Q: What does ωB97M-V//r²SCAN+rVV10 give for the reaction Ru(PhEt)(Et-chd) → Ru(PhEt)* + Et-chd (Ru(PhEt)(Et-chd) = (1-ethyl-1,4-cyclohexadiene)(ethylbenzene)ruthenium) on amorphous Al$_2$O$_3$ slab terminated by 7.2 F per nm² (simulation cell cross-section 1.11 nm²) (remark: r2SCAN+rVV10 missed its lab check on barriers; a higher saddle may lie on the way; a lower path may exist; crowded by its periodic images; one patch of a glass that a learned potential made; the saddle may be that of another motion; the slab has a lower form)?
A: The E$_a$ from the adsorbed state is 2.15 eV and the transition-state level, with the zero of energy at the separated reactants is 0.62 eV.

Q: What does rev-vdW-DF2//r²SCAN+rVV10 give for the reaction MoH(C5H5)2* + H2 → MoH2(C5H5)2* + H* (with that H on an atom that held the fragment) on TiN(111), with a full layer of O in the places of the next N, and H on one O in three, carrying the product of O-H* + MoCp2H2 → O-MoH(C5H5)2* + H2 (simulation cell cross-section 0.93 nm²) (remark: not checked against measurements; a structure isn't fully relaxed; the precursor's own reaction is doubtful; the reference surface relaxed to a lower form)?
A: The E$_a$ from the adsorbed state is 0.99 eV and the transition-state level, with the zero of energy at the separated reactants is 0.88 eV.

Task: estimate the r²SCAN+rVV10 result for the reaction CoCp(CO)2 → C7H4CoO2* + H* (by C-H scission; CoCp(CO)2 = dicarbonyl(cyclopentadienyl)cobalt) on bare (111) face of copper (simulation cell cross-section 0.88 nm²) (remark: this method missed its lab check on barriers; a structure isn't fully relaxed).
Answer: E$_a$ from the adsorbed state 1.25 eV

Task: estimate the rev-vdW-DF2//r²SCAN+rVV10 result for the reaction Si-H* + Ru(tmm)(CO)3 → Si-Ru(CO)3(tmm·H)* (Ru(tmm)(CO)3 = tricarbonyl(trimethylenemethane)ruthenium) on OH- and H-passivated Si(100)-(2×1) with one of each on every dimer and the OH groups lined up on a single side of the row (simulation cell cross-section 1.18 nm²) (remark: r2SCAN+rVV10 missed its lab check on barriers; from a constrained structure, not a true saddle).
Answer: E$_a$ from the adsorbed state 1.63 eV and transition-state level, with the zero of energy at the separated reactants 1.11 eV

Q: What does RPBE//r²SCAN+rVV10 give for the reaction HfCp2Me2 → HfC6H8* + C5H5* + CH3* (in which further bonds part too; HfCp2Me2 = bis(cyclopentadienyl)dimethylhafnium) on bare (110) face of molybdenum (simulation cell cross-section 1.12 nm²) (remark: r2SCAN+rVV10 missed its lab check on barriers; a higher saddle may lie on the way; other bonds change too; the adsorbed molecule has a nearly broken bond; the saddle covers only part of the step)?
A: The E$_a$ from the adsorbed state is 0.15 eV.

Q: What does rev-vdW-DF2//r²SCAN+rVV10 give for the reaction C4H12NOSi* + H2O → C4H13NOSi + OH* at a full inhibitor layer of bis(dimethylamino)dimethylsilane (bound by SiMe2(NMe2)2 + H* → SiC4H12N* + C2H7N; 2.0 per nm²) on OH-terminated a-MoO$_3$ (4.1 OH/nm²) as a model for molybdenum native oxide (simulation cell cross-section 1.46 nm²) (remark: r2SCAN+rVV10 missed its lab check on layers' densities and losses; from a constrained structure, not a true saddle; one patch of a glass that a learned potential made)?
A: The E$_a$ from the adsorbed state is 1.35 eV and the transition-state level, with the zero of energy at the separated reactants is 0.61 eV.

Task: estimate the optB88-vdW//r²SCAN+rVV10 result for the reaction O-H* + Hf(OiPr)4 → O-Hf(OiPr)3* + iPrOH (Hf(OiPr)4 = tetraisopropoxohafnium) at a full inhibitor layer of aniline (bound by aniline + OH* → C6H6N* + H2O; 4.2 per nm²), less one molecule per cell, on non-crystalline HfO$_2$ with 6.7 surface OH groups per square nanometer (simulation cell cross-section 1.19 nm²) (remark: not checked against measurements; crowded by its periodic images; from a constrained structure, not a true saddle; one patch of a glass that a learned potential made; the true top may be higher).
Answer: E$_a$ from the adsorbed state 0.84 eV

Task: estimate the rev-vdW-DF2//r²SCAN+rVV10 result for the reaction C3H8ClSi* → CH2* + C2H6ClSi* at a full inhibitor layer of chlorotrimethylsilane (bound by SiMe3Cl → SiC3H8Cl* + ½ H2; 2.5 per nm²) on bare Ru(0001) (1.57 nm² cell) (remark: r2SCAN+rVV10 missed its lab check on layers' densities and losses; some of the layer's molecules broke further as it was packed).
Answer: energy barrier 0.01 eV

Task: estimate the optB88-vdW//r²SCAN+rVV10 result for the reaction RuCpEt(CO)2 → Ru(C5H5)Et(CO)* + CO* (RuCpEt(CO)2 = dicarbonyl(cyclopentadienyl)(ethyl)ruthenium) on bare Co(0001) (0.84 nm² cell) (remark: r2SCAN+rVV10 missed its lab check on barriers).
Answer: E$_a$ from the adsorbed state 0.15 eV and transition-state level, with the zero of energy at the separated reactants -1.77 eV

Q: What does HSE06-D3(BJ)//r²SCAN+rVV10 give for the reaction Ru(dmpd)* + H2 → RuH(dmpd)* + H* (with that H on an atom that held the fragment) on β-Si3N4(0001) with 6.0 OH and 6.0 NH per nm², carrying the product of O-H* + Ru(dmpd)2 → O-Ru(dmpd)* + Hdmpd (1.50 nm² cell) (remark: not checked against measurements; the precursor's own reaction is doubtful; the slab has a lower form)?
A: The E$_a$ from the adsorbed state is 0.76 eV, the transition-state level, with the zero of energy at the separated reactants is 0.47 eV and the reaction energy from the separated reactants to the adsorbed products is 0.00 eV.

Q: What does ωB97M-V//r²SCAN+rVV10 give for the reaction N-H* + Si(nPr)(OMe)3 → N-Si(nPr)(OMe)2* + MeOH (Si(nPr)(OMe)3 = trimethoxy(propyl)silane) on AlN(0001), with NH2 on three in four of the top Al atoms and NH3 on the rest (1.00 nm² cell) (remark: r2SCAN+rVV10 missed its lab check on barriers; a higher saddle may lie on the way; an unconfirmed saddle; the polar slab has an unscreened field)?
A: The E$_a$ from the adsorbed state is 2.13 eV and the transition-state level, with the zero of energy at the separated reactants is 1.22 eV.

Task: estimate the rev-vdW-DF2//r²SCAN+rVV10 result for the reaction C3H9OSi* + H* → C3H10OSi at a full inhibitor layer of (dimethylamino)trimethylsilane (bound by SiMe3(NMe2) + H* → SiC3H9* + C2H7N; 2.5 per nm²) on disordered RuO2 layer on Ru(0001), with 3.8 OH per nm² (a model of ruthenium's native oxide) (1.57 nm² cell) (remark: r2SCAN+rVV10 missed its lab check on layers' densities and losses; its electronic state is in doubt; one patch of a glass that a learned potential made).
Answer: energy barrier 0.61 eV, reaction energy ΔE, products in the adsorbed state 0.22 eV, reaction energy with products at infinite separation 1.59 eV and byproduct desorption energy, E$_{des}$ 1.38 eV